With r²SCAN + one-dimensional multiphonon theory with HSE06 coupling, we obtain for the C_O defect in polar orthorhombic HfO2 (space group Pca21) (4-coordinate O site, mean O–Hf bond length 2.18 Å, spin-only moments 1 μB (charge +3) and 0 μB (charge +2)) (remark: it has rearranged away from the named sites; such values missed their lab check badly, and real capture can be far faster) a hole capture cross section by direct multiphonon emission at 300 K for the defect in charge state +2 of 1.4e-20 cm².
With HSE06 + one-dimensional multiphonon theory, we obtain for the (Sc_Si + V_C) complex in 4H-SiC (at the h site of C and the k site of Si, spin moment 1 μB in charge state 0 and 0 μB in charge state -1) (remark: the spin is unsure; such values missed their lab check badly, and real capture can be far faster) a direct multiphonon electron capture cross-section at 300 K, charge state 0 of 4.9e-17 cm², a direct multiphonon electron capture cross-section at 150 K, charge state 0 of 4e-17 cm², a direct multiphonon electron capture cross-section at 450 K, charge state 0 of 7.8e-17 cm², an electron trapping coefficient at 300 K via direct multiphonon emission, trap charge state 0 prior to capture of 9.6e-10 cm³/s and an activation energy of the electron capture cross-section near 300 K, charge state 0 of 0.02 eV.